aqueous cleavage of the Ti-O bond of TiF3-OSi(OH)3 (a cluster model of a silicate of Ti) by water, pure-water hydrolysis, 3 explicit water molecules added | r2SCAN-D4/SMD//B3LYP-D4 (remark: this method missed its lab check; rough, as its top isn't a saddle; the metal has fewer neighbors than in many solids, so may react far more easily than its film; the metal may hold too few waters; ωB97M-V's barriers on metals are below measured ones; forms with a further bridge, which can be much lower, were left out) | Gibbs free energy barrier at 25 °C (largest rise from the reactants or any preceding minimum) 39.2 kJ mol⁻¹ | log10 of the Eyring rate constant per bond (s⁻¹) in pure water at 25 °C 5.9
the aqueous cleavage of the Si-H bond of Si-H at a corner of a ten-atom cage cut from silicon and capped with H, as on a (111) face (a cluster model of silicon) by HF2⁻ with NH4⁺, 3 further explicit waters, etchant at 1 mol/L, its parts already together, direct path with no adduct | PBE0-D3(BJ)/SMD//B3LYP-D4 (remark: this method missed its lab check) | Gibbs free energy barrier at 25 °C (largest rise from the reactants or any preceding minimum) 120.2 kJ mol⁻¹ | log10 k (Eyring, per bond, k in s⁻¹, 25 °C, 1 M preassociated etchant) -8.3